DFT results

crystal & space group & theory & remark & electron band mass [m_0] \\
\hline
AuGaS$_2$ & R$\bar{3}$m, No. 166 & HSE06 & - & 0.27 \\
NiO$_6$SSr & P312, No. 149 & r2SCAN & - & 2.97 \\
As$_2$In$_3$PTe$_3$Zn$_3$ & Cm, No. 8 & HISS & - & 0.09 \\
ZnHfO3 & R3c & PBEsol+U & - & 0.39 \\
ordered In$_{0.25}$Ga$_{0.25}$Al$_{0.5}$Sb$_{0.5}$As$_{0.5}$ & Cm, No. 8 & PBEsol & doubtful: the gap is so narrow that the bands may be inverted & 0.04 \\
MgS$_3$Se$_3$Zn$_5$ & P3m1, No. 156 & LDA & - & 0.14 \\
Sn3GeS8 & C2 & r2SCAN & - & 0.40 \\
Zn5Se4Te & R3m & TASK & - & 0.16 \\
ScAl4P3Se3 & Pmm2 & PBEsol & - & 0.54 \\
MgHfF6 & C2/m & r2SCAN & - & 0.62 \\
ClF$_3$Pt$_2$Se$_2$ & P1, No. 1 & vdW-DF3-opt1 & doubtful & 0.83 \\
BeCl$_6$GeK$_2$ & R3, No. 146 & r²SCAN+SOC & - & 1.13 \\
Cl$_2$Te$_2$Zn$_3$ & I2$_1$3, No. 199 & HSE06 & - & 0.20 \\
AsInO$_4$ & I$\bar{4}$, No. 82 & PBEsol & - & 0.51 \\
Cd$_3$S$_5$SeZn$_3$ & P3m1, No. 156 & LDA & - & 0.11 \\
O$_9$Sr$_3$Ti$_2$Zr & P$\bar{3}$m1, No. 164 & PBEsol & - & 0.58 \\
AsBiK$_2$Li$_4$ & Pmm2, No. 25 & PBEsol+D3(BJ) & - & 0.18 \\
ordered Lu$_2$S$_2$Te$_{0.5}$Se$_{0.5}$ & C2/m, No. 12 & r²SCAN+SOC & - & 0.37 \\
B$_2$GaLuO$_6$ & R$\bar{3}$, No. 148 & OFR2 & - & 0.55 \\
BBrO$_3$Sn$_2$ & P321, No. 150 & mBEEF & - & 0.82 \\
Br$_4$I$_2$Rb$_2$Se & C2/m, No. 12 & r²SCAN+D4+SOC & doubtful & 0.35 \\
ordered Sc$_{0.8}$Ga$_{0.2}$N & Immm, No. 71 & r2SCAN & - & 0.32 \\
Cl$_4$SeW & P$\bar{1}$, No. 2 & HSE06+D3(BJ) & - & 2.84 \\
CsRbGeBr2Cl2 & I4mm & PBEsol & - & 0.17 \\